Simulation summary

| formula | space group | method | E_g^dir − E_g (DD-r2SCANH) [eV] |
|---|---|---|---|
| KAuH3 | I4/mmm | DD-r2SCANH with spin-orbit coupling | 0.04 |
| AlN | F-43m | DD-r2SCANH | 1.00 |
| CuSi2BAs4 | I-4 | DD-r2SCANH with spin-orbit coupling | 0.12 |
| rutile HfO2 | - | DD-r2SCANH with spin-orbit coupling | 0.00 |